SnCoLi₂S₄ (Pc), Bi(Co), 1 in 4 | HSE06 | substitutional energy: 3.05 eV
MnAg₂GeTe₄ (I-42m), neutral Te(Mn), 32-atom cell | HSE06 | total magnetic moment per cell: 13.51 μ_B | highest spin magnetic moment among all atomic sites: 4.458 μ_B
YAu3 (Pmmn), Ga substituting for Au (site 1 of 2), 1 in 24 | r²SCAN+SOC (remark: doubtful: it includes the strain energy of another functional's geometry) | substitutional energy: 0.23 eV
GaNi₂Mg(110) slab (P4/mmm), 8.3 Å film | r²SCAN+rVV10 | surface energy γ: 1.44 J/m^2
ordered Ba₀.₂₅Sr₀.₅Ca₀.₂₅Zr₀.₅Ti₀.₅O₃ (R3m) | PBEsol | electron band mass: 0.90 m₀
AlAuTa₂(110) slab (P4/mmm), 4.0 Å film | HSE06 | density of states within about 0.2 eV of the Fermi energy: 0.363 states/eV per atom
Bi₅PtSr₈ (I-4), neutral V(Bi) (site 1 of 2), 28-atom cell | r²SCAN+SOC | density of states within about 0.4 eV of the Fermi energy: 0.253 states/eV per atom
Mo4AlS8 (I-4m2), (001) surface, 9.7 Å film | r²SCAN+D3(BJ) | net spin moment: 0.07 Bohr magnetons per atom
PdNi₃Si₄ (I4mm) | r2SCAN | mass density: 6.759 g/cm3 | average nearest-neighbor distance: 2.320 Å | unit-cell parameter a: 4.517 Å | c: 9.510 Å | Ni–neighbour distance averaged over the 10 closest atoms: 2.528 Å | Pd–neighbour distance averaged over the 10 closest atoms: 2.554 Å
ZrLaN₂ (R-3m), neutral Cᵢ, 28-atom cell | PBEsol | density of states within about 0.4 eV of the Fermi energy: 0.249 states/eV per atom
ordered In₀.₈₇₅Ga₀.₁₂₅P₀.₅As₀.₅ (Pmm2), S(As) (next to 4 In), 1 in 8 | r²SCAN+D4 (remark: doubtful) | substitutional energy: -0.21 eV
Cu₃Ag (P4/mmm) | rev-vdW-DF2 | density of states within about 0.4 eV of the Fermi energy: 0.291 states/eV per atom
Al4Hf2ZrC6 (R3m), neutral C vacancy (site 3 of 6), 52-atom cell | r2SCAN | average outward displacement of the defect's nearest neighbors: 0.106 Å | maximum host-atom displacement Δr_max: 0.154 Å
tungsten(VI) oxide (P2₁2₁2₁), S(O) (site 3 of 3), 1 in 24 | PBEsol | mean separation between the doped site and its nearest neighbour (NN): 2.316 Å
K3Cl2I (P-3m1) | HSE06 | calculated energy band gap: 4.68 eV
Al₂Np (Fd-3m), neutral Np(Al), 24-atom cell | LDA | density of states within about 0.4 eV of the Fermi energy: 1.826 states/eV per atom | spin polarization around the Fermi energy: 28.38 % | total magnetic moment per cell: 18.1 μ_B | highest spin magnetic moment among all atomic sites: 3.429 μ_B
Sr2YTaO6 (P21/c), (010) surface, 11.7 Å film | r²SCAN+D3(BJ)-ATM | electron affinity: 1.82 eV
PbBa₂B₆O₁₂ (R-3) | GW (G0W0 from PBEsol) | calculated max. energy gap near EF: 5.890 eV | calculated energy of the lowest unoccupied state relative to the highest occupied state: 5.890 eV
HfBaSe₃(001) slab (Cmcm), 10.4 Å film | HISS (remark: doubtful: it includes the strain energy of another functional's geometry) | surface energy γ: 0.37 J/m^2
ordered Cd₀.₆Zn₀.₄Te(100) slab (I-4m2), 8.9 Å film | bond-order (force field) | surface energy γ: 0.63 J/m^2
IrPt (I41/amd), (001) surface, 3.9 Å film | optPBE-vdW (remark: doubtful) | density of states within about 0.2 eV of the Fermi energy: 1.543 states/eV per atom
CoMnVSi(110) slab (F-43m), 7.9 Å film | r2SCAN (remark: doubtful: it includes the strain energy of another functional's geometry) | surface energy γ: 2.53 J/m^2
TiPo(11-20) slab (P6₃/mmc), 3.7 Å film | r2SCAN | surface energy γ: 0.35 J/m^2
Ni₃W₄ (P1) | PBEsol | unit-cell parameter a: 2.639 Å | length of lattice vector b: 5.979 Å | c: 6.626 Å